Simulation summary

compound & system & theory & N(E) within ~0.2 eV of EF [states/eV per atom] \\
\hline
TiPd & (010) film, about 11 Å thick (on the ordered crystal's own axes), with Pt for the outermost Pd & HISS & 0.670 \\